Te-site-doped 2H-MoTe₂ (P63/mmc) with an atomic ratio Si/(Te + Si) of 2.08% (5.4×10²⁰ cm⁻³), layered crystal in bulk form, neutral dopant superlattice, r2SCAN+rVV10 cell parameters of the undoped host, SOC excluded
functional: HSE06 on r²SCAN+rVV10 geometries
remark: not checked against measurements
shift on doping of the lowest level into which the conduction band edge splits: -0.007 eV
spectral weight of the lowest level into which the conduction band edge splits: 82 %
shift on doping of the second-lowest level into which the conduction band edge splits: 0.064 eV
spectral weight of the second-lowest level into which the conduction band edge splits: 9 %

MgZnO2 (Pmc21) with Si on 12.5% of the Zn sites (2.6×10²¹ cm⁻³), ordered alloy, periodic array of neutral dopants, at the undoped r2SCAN lattice, site symmetry m, no spin-orbit coupling
functional: HSE06 on r²SCAN geometries
remark: not checked against measurements; the host is distorted throughout the cell; the conduction band edge is ill-defined
shift on doping of the lowest level into which the conduction band edge splits: -1.592 eV
spectral weight of the lowest level into which the conduction band edge splits: 47 %
shift on doping of the second-lowest level into which the conduction band edge splits: 1.314 eV
spectral weight of the second-lowest level into which the conduction band edge splits: 42 %

β-Ga2O3 (C2/m) with Se on 4.17% of the Ga sites (1.6×10²¹ cm⁻³), periodic array of neutral dopants, site beside 4 O, at the undoped r2SCAN lattice, site symmetry m, no spin-orbit coupling
functional: LAK on r²SCAN geometries
remark: not checked against measurements; another form is close in energy, and other methods may prefer it
shift on doping of the lowest level into which the conduction band edge splits (minority spin): -2.483 eV
spectral weight of the lowest level into which the conduction band edge splits (minority spin): 14 %
shift on doping of the second-lowest level into which the conduction band edge splits (minority spin): 0.293 eV
spectral weight of the second-lowest level into which the conduction band edge splits (minority spin): 81 %

C-doped GaAlAs₂ (P-4m2, 1.56% of As sites substituted, 3.4×10²⁰ cm⁻³), ordered alloy supercell, periodic charge-neutral doping, pristine r2SCAN lattice constants, SOC not included
functional: LAK on r²SCAN geometries
remark: not checked against measurements
shift on doping of the lowest level into which the conduction band edge splits: -0.052 eV
spectral weight of the lowest level into which the conduction band edge splits: 40 %
shift on doping of the second-lowest level into which the conduction band edge splits: 0.026 eV
spectral weight of the second-lowest level into which the conduction band edge splits: 50 %
shift on doping of the third-lowest level into which the conduction band edge splits: 0.130 eV
spectral weight of the third-lowest level into which the conduction band edge splits: 8 %